{"compound": "Cu", "space_group": "Fm3̄m", "system": "suspended 1.15 nm diameter [110]-oriented nanowire, 23-atom repeat unit", "method": "PBEsol on rescaled r2SCAN geometries", "remark": "this method missed its lab check on elements' work functions", "WF [eV]": 4.61}
{"compound": "gaseous GeCl(NMe2)", "system": "name: chloro(dimethylamido)germanium", "method": "r2SCAN-D4//ωB97X-D3(BJ)", "remark": "not checked against measurements", "vertical IE [eV]": 8.78, "adiabatic IE [eV]": 8.22, "vertical first electron affinity [eV]": 0.22, "EA_adiab [eV]": 0.62, "vertical photodetachment energy of the anion [eV]": 1.47}
{"compound": "amorphous InGaZnO4", "system": "Ga atom (neighbours O at 1.82, 1.84, 1.86 and 1.87 Å; nearest metal Zn at 2.98 Å; 1.94 Å from the defect) at an O vacancy (charge +2; the missing O was bonded to 1 In and 2 Ga; nearest metals Ga at 1.9 Å, Ga at 2.2 Å, In at 2.3 Å, Zn at 2.8 Å and Zn at 2.9 Å)", "method": "HSE06 ΔSCF on r2SCAN geometries", "remark": "not checked against measurements; a learned potential made the glass; without the cell's charged background, about 0.2 eV higher per unit of positive charge", "ΔE_B(Ga 2p) with respect to the pristine-film Ga average [eV]": 0.17}
{"compound": "amorphous mixed oxide of indium, gallium and zinc in the atomic proportions 3:1:1", "system": "In atom (bonded to 5 O; to 6 O without the defect; 2.64 Å from the defect) at an O vacancy (charge 0; the missing O was bonded to 3 In and 1 Ga; nearest metals In at 2.1 Å, In at 2.1 Å, Ga at 2.2 Å, In at 2.4 Å and In at 2.6 Å)", "method": "LAK on r2SCAN geometries", "remark": "such values missed their lab check, which had only other elements; a learned potential made the glass; it may ionize in a larger cell", "quadrupole coupling constant C_Q of ¹¹⁵In [MHz]": -142}
{"compound": "one Pb atom on free-standing monolayer 1H-TaS2 with one S vacancy in the upper face", "system": "where it lands from below", "method": "rev-vdW-DF2", "Q_B(Pb) [e]": 0.93, "Hirshfeld magnetic moment of Pb [Bohr magnetons]": 0.00, "total magnetic moment [Bohr magnetons]": 0, "shortest Pb-S distance [angstrom]": 2.69, "shortest Pb-Ta distance [angstrom]": 3.27}
{"compound": "GaSb", "system": "Ge_Sb center, charge -1, defect conc. 1E20 cm-3, w/o free-carrier scattering", "method": "r2SCAN + T-matrix and Boltzmann transport", "remark": "this method missed its lab check on dopants that give free carriers; the defect's scattering is probably a little low", "mode-averaged phonon-defect scattering rate at ν = 0.5 THz [ns⁻¹]": 0.010, "mode-averaged phonon-defect scattering rate at ν = 1 THz [ns⁻¹]": 0.24, "mode-averaged phonon-defect scattering rate at ν = 1.5 THz [ns⁻¹]": 3.8, "mode-averaged phonon-defect scattering rate at ν = 2 THz [ns⁻¹]": 16, "mode-averaged phonon-defect scattering rate at ν = 3 THz [ns⁻¹]": 3.0}
{"compound": "amorphous MoO₃ with 4.1 OH/nm² (model of the native oxide on Mo)", "system": "bis(acetylacetonato)dioxomolybdenum adsorbed, surface cell area 1.46 nm²", "method": "r2SCAN+rVV10", "remark": "one patch of a glass that a learned potential made", "μ_cell(after adsorption) − μ_cell(before adsorption), positive for the positive end outward [e Å]": 0.84, "zero-point energy correction to the adsorption energy [eV]": 0.02, "entropy change on adsorption (harmonic approximation, 250 °C, 1 bar) [J/(mol K)]": -216}
{"compound": "gaseous CuFCl", "system": "name: chlorofluorocopper", "method": "ωB97M-V//ωB97X-D3(BJ)", "remark": "not checked against measurements; a ground state's spin is unsure", "adiabatic IE [eV]": 11.64}
{"compound": "amorphous mixed oxide of indium, gallium and zinc in the atomic proportions 2:3:1", "system": "In atom (neighbours O at 2.09, 2.11, 2.13 and 2.36 Å; nearest metal Ga at 3.09 Å; 1.88 Å from the defect) at an O vacancy (charge +1; the missing O was bonded to 1 In and 2 Ga; nearest metals Ga at 1.8 Å, In at 1.9 Å, Ga at 2.8 Å, Ga at 3.2 Å and Ga at 3.6 Å)", "method": "LAK on r2SCAN geometries", "remark": "not checked against measurements; a learned potential made the glass; the isotropic part lacks core polarization; this form is never the stable one in HSE06", "isotropic hyperfine interaction with the indium-115 nucleus [MHz]": 1817, "weakest principal hyperfine coupling to the indium-115 nucleus [MHz]": 1748, "intermediate-magnitude principal value of the ¹¹⁵In hyperfine tensor [MHz]": 1752, "largest-magnitude principal value of the ¹¹⁵In hyperfine tensor [MHz]": 1950}
{"compound": "amorphous mixed oxide of indium, gallium and zinc in the atomic proportions 1:3:2", "system": "Zn atom (neighbours O at 1.88, 1.95, 2.03 and 2.05 Å; nearest metal Zn at 2.79 Å; 4.51 Å from the defect) at an O vacancy (charge +1; the missing O was bonded to 3 Ga; nearest metals Ga at 1.7 Å, Ga at 1.7 Å, Zn at 3.1 Å, Ga at 3.3 Å and Zn at 3.3 Å)", "method": "LAK on r2SCAN geometries", "remark": "a learned potential made the glass; this form is never the stable one in HSE06", "local s spin magnetization inside the PAW sphere [electrons]": 0.002, "p-electron spin moment of the atom within its PAW sphere [electrons]": 0.003, "local d spin magnetization in the PAW sphere [electrons]": 0.003}
{"compound": "CoSi₂(111) (bare, Si-Co-Si termination)", "system": "Co atom (in C4CoO4; bonded to 4 C, and to Si of the surface; Co-C 1.75 to 2.02 Å, Co-surface Si 2.28 Å) of reacted Co2(CO)8 (split into 2 × C4CoO4 (on Co and Si)), adsorbed at a surface density of 0.91 × 10¹⁴ per cm²", "method": "PBEsol ΔSCF on r2SCAN+rVV10 geometries", "remark": "not checked against measurements; other products may be lower; less sure for a transition metal in a compound", "vacuum-referenced Co 2p3/2 binding-energy shift (work function of the adsorbate-free surface added) vs. gas-phase Co₂(CO)₈ (Co bonded to 5 C and Co) [eV]": -2.36}
{"compound": "an O vacancy in amorphous In-Zn oxide (In:Zn = 1:1)", "system": "162-atom sample no. 1", "method": "DD-PBE0", "remark": "a learned potential made the glass; not checked against measurements; corrected for the glass's own relaxation", "+2/0 transition level depth below the conduction band edge, from the global-minimum site of each charge state [eV]": -0.03}
{"compound": "clean (010) surface of orthorhombic NiSi (Pnma, b < a and b < c)", "system": "reaction HfCl4 → HfCl3* + Cl* at a full inhibitor layer of butanethiol (bound by BuSH → C4H9S* + H*; 4.4 per nm²), less one molecule per cell,, surface cell area 1.13 nm²", "method": "r2SCAN+rVV10", "remark": "other bonds change too; the reference layer relaxed to a lower form; the slab has a lower form", "d_TS(Hf–Cl), reacting atoms [angstrom]": 3.36, "d_TS(Hf–Si), reacting atoms [angstrom]": 2.82, "d_TS(Cl–Si), reacting atoms [angstrom]": 3.28}
{"compound": "Pca2₁ HfO₂", "system": "biaxial strain -3% in the (101) film plane, domain-wall-free switching through Pbcm with oxygen anions penetrating the cation planes", "method": "r2SCAN+rVV10", "mean anion travel with respect to the cation sublattice [angstrom]": 0.652, "Z* of an anion averaged over its travel [e]": -2.03}
{"compound": "amorphous In-Ga-Zn oxide (In:Ga:Zn = 4:2:3)", "system": "O atom (neighbours In at 2.05 Å (which has 5 O), In at 2.10 Å (5 O), In at 2.11 Å (6 O)), defect-free, quenched sample 2, 1 eV broadening, energy scale calibrated to ZnO's measured peak", "method": "r2SCAN with half a core hole", "remark": "such values missed their lab check; a learned potential made the glass", "oxygen K-edge photoabsorption onset (defined by σ reaching 0.25 Mb) [eV]": 531.40, "O K-edge absorption centroid position in the 528–548 eV window [eV]": 538.40, "O K-edge NEXAFS peak position (1st of 3) [eV]": 533.4, "E_peak (O K-edge XAS, 2nd of 3 peaks) [eV]": 536.8, "energy position of peak 3 of 3 in the O K-edge absorption spectrum [eV]": 541.4}
{"compound": "SiHMe3 adsorbed on bare W(110)", "system": "coverage 0.88 per nm², intact", "method": "r2SCAN+rVV10", "remark": "at best metastable, as a reacted form is lower in r2SCAN+rVV10", "surface deformation energy [eV]": 0.03, "molecular deformation energy on adsorption [eV]": 0.06, "adsorbate-surface interaction energy relative to the deformed fragments [eV]": -0.59, "ΔE_c,nl on adsorption (nonlocal dispersion term) [eV]": -0.42}
{"compound": "perovskite KTaO3", "system": "(001) film at 0% biaxial strain, space group Pm-3m, pseudocubic axes a ≤ b", "method": "r2SCAN+rVV10", "remark": "this method missed its lab check; r2SCAN+rVV10 missed a lab check of how strain shifts anatase's soft mode; the soft mode is very sensitive to the pseudopotentials", "polar soft-mode frequency ω_SM along a [cm⁻¹]": 87, "frequency of the b-polarised soft phonon [cm⁻¹]": 87, "frequency of the c-polarised soft phonon [cm⁻¹]": 89, "ratio of the soft-mode dielectric strength to the ionic permittivity along a": 0.96, "ratio of the soft-mode dielectric strength to the ionic permittivity along b": 0.96, "Δε_soft/ε_ion along c": 0.95}
{"compound": "gaseous (CH3)3COC(O)CH2", "method": "ωB97M-V//ωB97X-D3(BJ)", "remark": "not checked against measurements", "EA_adiab [eV]": 1.67}
{"compound": "gas-phase dissociative ionization e⁻ + Y(MeCp) → Y⁺ + MeCp + 2 e⁻", "method": "r2SCAN-D4//ωB97X-D3(BJ)", "remark": "not checked against measurements; a ground state's spin is unsure", "0 K thermochemical threshold energy [eV]": 9.77}
{"compound": "amorphous TiO2 with 4.1 OH per nm²", "system": "reaction Ru(tmm)(CO)3 → Ru(tmm)(CO)2* + CO (Ru(tmm)(CO)3 = tricarbonyl(trimethylenemethane)ruthenium) at a full inhibitor layer of acetic acid (bound by AcOH + OH* → C2H3O2* + H2O; 4.1 per nm²), less one molecule per cell,, 1.46 nm² cell, gas at 10 Pa", "method": "transition-state theory on r2SCAN+rVV10", "remark": "not checked against measurements; from a constrained structure, not a true saddle; one patch of a glass that a learned potential made; with estimated vibrations", "lg(r_net / s⁻¹) per site, competing pathways excluded, T = 150 °C": -12.7, "lg(r_net / s⁻¹) per site, competing pathways excluded, T = 250 °C": -10.5, "lg(r_net / s⁻¹) per site, competing pathways excluded, T = 350 °C": -8.9}
{"compound": "a bilayer of MoSSe (S-Mo-Se from the bottom) on MoSe2 midway between AbA BcB and AbA CaC stacking", "system": "sites lettered from the bottom, anions in capitals, strained to a common lattice", "method": "optB86b-vdW", "remark": "not checked against measurements; sensitive to the choice of valence shells", "energy relative to AbA BcB stacking [meV per unit cell]": 20.46, "interlayer spacing d (between the facing atomic planes) [angstrom]": 3.196}
{"compound": "gas-phase dissociative ionization e⁻ + MoCp(OH) → MoCp⁺ + OH + 2 e⁻", "method": "CCSD(T)//ωB97X-D3(BJ)", "remark": "not checked against measurements; some of this molecule's thresholds have a large triples correction", "0 K thermochemical threshold energy [eV]": 11.25}
{"compound": "a-InZnO (In:Zn = 5:1)", "system": "In atom (bonded to 5 O; 3.52 Å from the defect) at an O vacancy (charge 0; the missing O was bonded to 1 In and 2 Zn; nearest metals In at 1.7 Å, Zn at 1.7 Å, Zn at 2.6 Å, In at 3.5 Å and In at 3.6 Å)", "method": "LAK on r2SCAN geometries", "remark": "such values missed their lab check, which had only other elements; a learned potential made the glass", "quadrupole coupling constant C_Q of ¹¹⁵In [MHz]": 193}
{"compound": "Ti(CH3)Cp adsorbed on N/Ti-terminated TiN(100)", "method": "optB88-vdW//rev-vdW-DF2", "remark": "the same calculation in rev-vdW-DF2 missed its lab check", "ΔE_f (vs. Ti(s), CH₄(g), H₂(g)) [eV]": 4.47}
{"compound": "isolated Al⁰–Rb⁰ atom pair", "system": "lowest electronic state found, unrestricted calculation", "method": "scalar-relativistic MP2", "remark": "unlike r2SCAN's", "number of excess majority-spin electrons at a distance of 0.25 Å": 0.00, "number of excess majority-spin electrons at a distance of 0.4 Å": 0.00, "number of excess majority-spin electrons at a distance of 0.7 Å": 2, "number of excess majority-spin electrons at a distance of 0.8 Å": 2}
{"compound": "monoclinic Ga₂O₃", "system": "Se_O center, threefold-coordinated O site (two octahedral Ga neighbors), neutral charge state, directionally averaged", "method": "PBEsol (partly with r2SCAN force constants) + T-matrix and Boltzmann transport", "remark": "the same calculation in r2SCAN missed its lab check", "defect concentration at which κ_latt(300 K) is 10% below its defect-free value [cm⁻³]": 7.4e+19}
{"compound": "the reaction Ru(C2H5)Cp(CO)2* → RuCp(CO)2* + C2H5* on Ru(0001) precovered with 7.5 H per nm²", "system": "1.59 nm² cell", "method": "r2SCAN+rVV10//rev-vdW-DF2", "remark": "the same calculation in rev-vdW-DF2 missed its lab check on clean surfaces' barriers", "intrinsic activation energy of the surface step, from the adsorbed reactant [eV]": 0.59, "TS energy vs. gas-phase reactant [eV]": -2.49, "coverage-induced shift of the transition-state energy from its clean-surface value, both relative to the gas phase [eV]": 0.43}
{"compound": "P21/c monoclinic HfO₂ doped with Zr on 50% of cation sites, dopants filling adjacent cation planes in turn, planes normal to b of the polar phase", "system": "Hf₁₆Zr₁₆O₆₄ supercell, zero stress", "method": "LDA", "remark": "not checked against measurements", "one third of the trace of the optical dielectric tensor": 5.14}
{"compound": "bilayer of GaSe-type Ga2SSe (Se-Ga-Ga-S from the bottom) on H-MoTe2 in AbA BccB stacking", "system": "stacking written from the bottom layer up, anion sites capitalized, lattice mismatch fully accommodated by strain", "method": "r2SCAN+rVV10", "remark": "not checked against measurements", "interlayer spacing d (between the facing atomic planes) [angstrom]": 3.444, "ΔV (top vacuum − bottom vacuum) [mV]": -189.0, "interlayer C-mode frequency (rigid-layer approximation) [cm⁻¹]": 14.3, "rigid-layer compressional mode frequency [cm⁻¹]": 25.1, "areal density of electrons transferred from the bottom to the top layer [×10¹² cm⁻²]": -0.16}
{"compound": "Ta at the coincidence interface between Ru(0001) and β-Si₃N₄(0001)", "system": "1 solute per 1.58 nm², 25:3 surface unit cell match, twist angle 30°, Si₃N₄ strain 2.6% and 2.6%", "method": "r2SCAN", "remark": "this method missed its lab check; an idealized interface, with no sites tried inside the Si3N4; includes a transfer of charge that parted faces wouldn't have", "Rice-Wang change in work of separation per solute atom, solute on the Si₃N₄ fracture surface (negative if embrittling) [eV]": 2.00, "change in interfacial work of separation ΔW_sep per area, solute on the Si₃N₄ side after fracture [J m⁻²]": 0.20}
{"compound": "gas-phase ion-pair formation e⁻ + GeH3(iBu) → GeH2(iBu)⁺ + H⁻ + e⁻", "method": "ωB97M-V//ωB97X-D3(BJ)", "remark": "not checked against measurements", "0 K thermochemical threshold energy [eV]": 9.62}
{"compound": "rutile-structured TiO₂ with 4 fluorine substituted for oxygen and 1 missing titanium atom per 16 formula units", "system": "lowest in energy of the configurations sampled, zero-stress P1 structure, undistorted rutile axes a ≤ b, monodomain at 0 K with strain held fixed", "method": "PBEsol", "remark": "the same calculation in r2SCAN+rVV10 missed its lab check; the cell is polar, so this may be a frozen ferroelectric's response; undoped rutile TiO2 comes out much too soft", "average static permittivity ⟨ε_s⟩": 287, "static dielectric constant along a": 232, "b-axis static dielectric constant": 247, "c-axis static dielectric constant": 381}